Calculated properties

We ran MACE-MPA-0 (machine-learned potential) on Cu2CdSnO4 (space group P312) and found that its atomic volume is 15 Å^3/atom. We ran PBE on trigonal NaLiNb$_2$O$_4$ (space group P$\bar{3}$m1, No. 164) and found that its lowest optical-branch frequency at the BZ center (negative for an imaginary mode) is 69.11 cm-1, its mean high-frequency relative permittivity is 8.354 and its orientationally averaged refractive index in the long-wavelength limit is 2.890. When monoclinic Ir$_3$PdGeSi$_3$ (space group Pm, No. 6) is calculated with PBE (remark: doubtful: it includes the strain energy of another functional's geometry), the heat of formation is -0.6 eV atom⁻¹. We ran PET-MAD-S 1.6 (machine-learned potential) on trigonal GaAlN$_2$ (space group P3m1, No. 156) and found that its relative energy vs. the Cm polymorph is 0.02 meV/atom. When tetragonal Fe$_2$Pt$_3$Ni$_3$ (space group P4mm, No. 99) is calculated with AM05, the density of states within about 0.2 eV of the Fermi energy is 0.885 states/eV per atom, the spin polarisation in the vicinity of the Fermi level is -55.61 % and the maximum local spin moment is 2.995 μB. When orthorhombic Si$_2$C$_3$ (space group Imma, No. 74) (under 3 GPa pressure) is calculated with rev-vdW-DF2, the calculated E$_{gap}$ is 0.0 eV. We ran HSE06 on GeSi5 (space group C2/m) (-1% uniaxial strain along [010]) and found that its calculated smallest direct gap is 1.310 eV. We ran revPBE+D3(BJ) on orthorhombic SnGe$_3$O$_8$ (space group Cmmm, No. 65) (uniaxial strain ε = -2.4% along [010]) and found that its hole effective mass m$_h$* harmonically averaged over directions is 1.404 m0. When Hf2SiGeO8 (space group Imm2) is calculated with PBEsol, the atomic volume is 11 Å^3/atom. When Cu2FeSnS4 (space group I-42m) (+4.5% uniaxial strain along [110], other dimensions held) is calculated with PBE, the average distance from each atom to its closest neighbor is 2.359 Å, the minimum first-shell distance around S is 2.325 Å and the longest S–neighbour distance in the first coordination sphere is 2.564 Å. We ran r2SCAN on monoclinic RuAs$_4$ (space group P2$_1$/c, No. 14) and found that its mean As-site bond distance (CN = 4) is 2.471 Å. We ran PBEsol on rhombohedral In$_6$WO$_{12}$ (space group R$\bar{3}$, No. 148) (uniaxial strain ∥ [1$\bar{1}$00]: +1%, transverse dimensions constant) and found that its calculated E$_{gap}$ is 2.0 eV. When monoclinic TaNb$_5$AsP$_5$ (space group Cm, No. 8) is calculated with PBEsol, the atomic volume is 16 Å^3/atom. We ran r2SCAN on SnSi3O8 (space group Cmmm) (+3.38% shear strain between [010] and [001]) and found that its electron band mass is 0.37 m0. We ran PBEsol on La2CrFeO6 (space group R-3) (remark: doubtful) and found that its density of states within about 0.2 eV of the Fermi energy is 1.181 states/eV per atom. We ran PBE on an isolated sheet of Bi$_2$S$_3$ and found that its ionization energy is 6.4 eV. When B2 RuAl (space group Pm-3m) (-2.4% uniaxial strain along [001]) is calculated with r2SCAN, the density of states within about 0.2 eV of the Fermi energy is 0.752 states/eV per atom and the ⟨v$_F$⟩ is 5.779 10⁵ m/s. When tetragonal La$_2$CoCuSb$_4$ (space group P$\bar{4}$m2, No. 115) is calculated with PBE, the cell parameter a is 4.445 Å, the unit-cell parameter c is 10.09 Å, the D$_{calc}$ is 7.389 g cm⁻³ and the average distance from each atom to its closest neighbor is 2.918 Å. When PtNi3Si4 (space group Pm) (-0.5% biaxial strain in the (100) plane) is calculated with PBE, the density of states within about 0.2 eV of the Fermi energy is 0.297 states/eV per atom, the strain energy E$_s$ is 0.601 meV/atom and the mean biaxial stress (tension positive) is -1.457 GPa. We ran MACE-MPA-0 (machine-learned potential) on Ga3AlN2P2 (space group Cmm2) (+2.4% biaxial strain in the (001) plane) (remark: without LO-TO splitting) and found that its maximum zone-center phonon frequency (no LO-TO splitting) is 435 cm-1. We ran SevenNet-l3i5 (machine-learned potential) on tetragonal Li$_3$Cr$_2$Zn$_3$ (space group P4mm, No. 99) (+0.5% equibiaxial strain in (001)) (remark: doubtful: it relaxed to a cell whose proportions differ from the given one's by over 8%) and found that its strain energy E$_s$ is 0.125 meV/atom and its mean biaxial stress (tension positive) is 0.262 GPa. We ran PBEsol on Ga3PAs2 (space group P3m1) (remark: without LO-TO splitting) and found that its maximum zone-center phonon frequency (no LO-TO splitting) is 354 cm-1. When orthorhombic Na$_4$TiP$_2$O$_9$ (space group Cmme, No. 67) (uniaxial strain ε = -1% along [001]) is calculated with PBEsol, the cell parameter a is 7.031 Å, the cell length b is 15.60 Å, the unit-cell parameter c is 7.531 Å, the D$_{calc}$ is 2.781 g cm⁻³, the average distance from each atom to its closest neighbor is 1.775 Å and the minimum first-shell distance around P is 1.522 Å. We ran PBEsol on rhombohedral SbYS$_3$ (space group R3c, No. 161) (under 0.5 GPa pressure) and found that its cell parameter a is 6.907 Å, its unit-cell parameter c is 18.02 Å, its D$_{calc}$ is 4.105 g cm⁻³, its average distance from each atom to its closest neighbor is 2.662 Å and its mean Y-site bond distance (CN = 6) is 2.717 Å. When wurtzite MgO (uniaxial strain ∥ [0001]: +2.4%, transverse dimensions constant) is calculated with rigid-ion Morse (force field), the lowest optical-branch frequency at the BZ center (negative for an imaginary mode) is 153.1 cm-1. When monoclinic Mo$_4$S$_6$SeTe (space group Pm, No. 6) is calculated with PET-MAD-S 1.6+D3(BJ) (machine-learned potential), the B$_0$ is 54 GPa. We ran PET-OMat-S (machine-learned potential) on AgCoPdSn (space group Pm) and found that its B$_0$ is 106 GPa. When BeCo3O4 (space group I-42m) is calculated with WC (remark: not the ground state), the density of states within about 0.2 eV of the Fermi energy is 1.033 states/eV per atom, the spin polarisation in the vicinity of the Fermi level is -52.24 % and the maximum local spin moment is 2.417 μB. When tetragonal AgAlTe$_2$ (space group I$\bar{4}$2d, No. 122) is calculated with SCAN, the hole effective mass m$_h$* harmonically averaged over directions is 0.289 m0. When orthorhombic SnZnO$_2$ (space group Pmma, No. 51) is calculated with rev-vdW-DF2, the atomic volume is 18 Å^3/atom. We ran r2SCAN on Th2P2SeS (space group P21/m) (at 2 GPa) and found that its cell parameter a is 8.069 Å, its cell length b is 4.005 Å, its unit-cell parameter c is 8.228 Å, its D$_{calc}$ is 7.957 g cm⁻³, its average distance from each atom to its closest neighbor is 2.845 Å and its minimum first-shell distance around P is 2.616 Å. When rhombohedral MgCrO$_2$ (space group R$\bar{3}$m, No. 166) is calculated with LDA (remark: not the ground state), the atomic volume is 9 Å^3/atom.